yttrium bismuth telluride YBiTe3 (R3m, #160), scheme: MBD-FI, parts: layers
functional: HSE06+TS (on r²SCAN+D4's structures)
E_exf (HSE06+TS): 24.5 meV/Å²